Simulation summary

PBEsol ΔSCF on r2SCAN geometries predicts that a Hf atom (bonded to 6 O at 1.96 to 2.45 Å; 5.5 Å into the amorphous HfO2 from the electrode's outer plane) in a stack of amorphous HfO2 between TiN(001) electrodes with 5.2 more O per nm² (remark: atoms' shifts narrowly missed their lab check; one small model of the interface; the stack has a lower, rebuilt form; the oxide's binding energies are probably too high) has a Hf 4f XPS binding energy difference (solid vs. Fermi level minus gas-phase HfF4 vs. vacuum level) of -8.86 eV.